Formula & Space group & Functional & Result \\
\hline
rhombohedral CsBa$_{2}$ReO$_{6}$ & R$\bar{3}$, #148 & r²SCAN shifted to the HSE06 gap & long-wavelength refractive index 2.08; high-frequency dielectric constant 4.31; refractive index n (λ = 589 nm) 2.17; zero-frequency electronic birefringence Δn(0) 0.021; birefringence at a wavelength of 589 nm 0.024; Abbe no. 16 \\
Al2MoF9 & P-3m1 & hybrid DFT (HSE06) & calculated band gap 4.60 eV \\
hexagonal Sc$_{3}$RuPt$_{2}$Ga$_{3}$ & P$\bar{6}$2m, #189 & DFT (r2SCAN) & modulus of elasticity in shear 53.4 GPa; E-modulus 142 GPa; Poisson's ratio 0.33; density ρ 9.13 g/cm³; bulk modulus of elasticity 134 GPa; A^U 0.17 \\
monoclinic Cs$_{2}$BaCd$_{2}$S$_{4}$ & C2/m, #12 & r²SCAN+rVV10 shifted to the HSE06 gap & long-wavelength refractive index 2.09; high-frequency dielectric constant 4.37; refractive index n (λ = 589 nm) 2.19; zero-frequency electronic birefringence Δn(0) 0.049; birefringence at a wavelength of 589 nm 0.054; Abbe no. 14 \\